DFT results

According to LDA, I substituting for Br in HPbSeBr (C2/m) (1 in 6) (remark: doubtful: it includes the strain energy of another functional's geometry) has an energy of substitution of 0.38 eV.

At the BLYP level, a neutral Ta-on-Hf antisite in a sheet of HfZrTaSe6 (36-atom cell) shows a density of electronic states g(E) within roughly 0.4 eV on either side of the Fermi level of 0.377 states/eV per atom.

At the r2SCAN level, a (010)-oriented surface of Y6SiTe3S2 (C2/m) (12.2 Å film) shows a work function φ of 2.70 eV.

According to PBEsol, Yb3Co (Pnma) has a density of electronic states g(E) within roughly 0.4 eV on either side of the Fermi level of 8.780 states/eV per atom.

At the r2SCAN level, Zn2As2O7 (P-1) shows an a-axis lattice constant of 4.833 angstrom, a b of 5.491 angstrom, a c of 10.62 angstrom, a crystallographic density D_x of 4.934 g/cm³, an average nearest-neighbor distance of 1.743 angstrom and a mean Zn–neighbor distance (5 nearest neighbors) of 2.071 angstrom.

According to r2SCAN, a V_Ti[0] center in BaTiN2 (P4/nmm) (32-atom cell) has a greatest distance moved by any host atom of 0.589 angstrom.

At the SCAN level, a Pt_Ir[0] center (next to 8 Al and 2 Cu) in Ir2PtCuAl8 (P422) (24-atom cell, from the pure elements) (remark: doubtful: it includes the strain energy of another functional's geometry) shows a formation energy of -0.27 eV.

According to r²SCAN+SOC, the (11-20) surface of BaPdP (P-6m2) (4.2 Å film) (remark: doubtful) has a density of electronic states g(E) within roughly 0.2 eV on either side of the Fermi level of 0.883 states/eV per atom.